Compound & Space group & System & Functional & Result \\
\hline
triclinic AgHgF$_{6}$ & P-1, #2 & - & PBEsol & length of lattice vector a 5.755 Å; unit-cell parameter b 5.760 Å; c-axis length 5.791 Å \\
ReGaSi & P4/nmm & Al substituting for Ga, 1 in 16 & r2SCAN & length of lattice vector a 3.188 Å; c-axis length 8.025 Å; mean dopant-site bond length (CN = 14) 2.823 Å; relative change in volume per atom -0.073 % \\
monoclinic Sc$_{3}$NO$_{3}$ & P2$_{1}$/m, #11 & F substitutional on O (site 3 of 3), site fraction 1/12 & r2SCAN & length of lattice vector a 5.943 Å; unit-cell parameter b 3.164 Å; c-axis length 8.727 Å; mean dopant-site bond length (CN = 5) 2.289 Å; relative change in volume per atom 0.478 % \\
rhombohedral Ca$_{3}$Pd$_{8}$Au & R3m, #160 & Zn substitutional on Au, site fraction 1/4 & r2SCAN & length of lattice vector a 5.359 Å; c-axis length 26.31 Å; mean dopant-site bond length (CN = 16) 3.172 Å; relative change in volume per atom 0.083 % \\
trigonal Hf$_{2}$Zr$_{3}$CrN$_{6}$ & P-3m1, #164 & Nb substitutional on Zr (site 2 of 2), site fraction 1/9 & PBEsol & length of lattice vector a 3.173 Å; c-axis length 15.15 Å; mean dopant-site bond length (CN = 6) 2.242 Å; relative change in volume per atom -0.636 % \\
HfNb2WN2 & P4mm & C substituting for N (next to 4 Hf, 1 Nb and 1 W), 1 in 8 & r2SCAN & length of lattice vector a 3.159 Å; c-axis length 8.078 Å; mean dopant-site bond length (CN = 6) 2.220 Å; relative change in volume per atom 0.817 % \\
AlB2-type yttrium diboride & P6/mmm, #191 & Ag substitutional on Y, site fraction 1/8 & r2SCAN & length of lattice vector a 3.258 Å; c-axis length 3.876 Å; mean dopant-site bond length (CN = 12) 2.718 Å; relative change in volume per atom -2.217 % \\
hexagonal YAlCO & P6$_{3}$mc, #186 & N substitutional on C, site fraction 1/8 & r2SCAN & length of lattice vector a 3.416 Å; c-axis length 10.51 Å; mean dopant-site bond length (CN = 3) 2.119 Å; relative change in volume per atom -0.752 % \\